MgPdO3 in C2/m was studied in HSE06 with independent particles, at long wavelengths, where its long-wavelength birefringence in the independent-particle approximation with HSE06 bands equals 0.280 and its static refractive index (HSE06, independent-particle approximation) equals 2.34.
Within r²SCAN, Be2PdSe3 in P42/mmc is found to have a shear modulus of elasticity of 32 GPa and an elastic modulus (E) of 85 GPa.
InSiPS in Pmn2_1 was studied in r²SCAN+rVV10, where its total magnetic moment per atom equals 0.00 Bohr magnetons per atom.
Gd2ZrO5 in Cmcm was studied in r²SCAN, where its crystal density equals 6.23 g/cc, its E_compound − E_competing phases equals 54 meV atom⁻¹ and its cohesive energy equals 7.20 eV atom⁻¹.